{"formula": "ordered Mg0.5Zn0.5O", "sg": "#26", "case": "fluorine at an interstitial site (F_{i}), chemically ordered alloy", "xc": "r2SCAN", "nearest-neighbour F–Zn distance, charge state 0 [Å]": 2.03}
{"formula": "SnZn2O4", "sg": "#91", "case": "fluorine at an interstitial site (F_{i})", "xc": "HSE06", "nearest-neighbour F–Zn distance, charge state -1 [Å]": 1.91}